Calculated properties

crystal; symmetry; case; theory; remark; single-spin-channel residual resistivity ρ0 (spin parallel to the initial magnetisation) [micro-ohm cm]; spin-down residual resistivity (spin antiparallel to the initial moments) [micro-ohm cm]
Ni₂Si; No. 62; Ni randomly substituted for Si, defect site fraction 12.0/100 overall, 36% on Si sites, FM initial guess, static ions, mean over x, y and z; PBEsol + Kubo-Greenwood; a cell changed shape, which a film might not allow; 120; 120
TiSi; No. 62; random distribution of silicon vacancies, defect site fraction 6.2/100 overall, 12% on Si sites, FM initial guess, static ions, mean over x, y and z; PBEsol + Kubo-Greenwood; "may be somewhat high, as the method gives the perfect crystal a resistivity too; the host has few or slow carriers, so it may be off severalfold; relaxed without spin"; 310; 320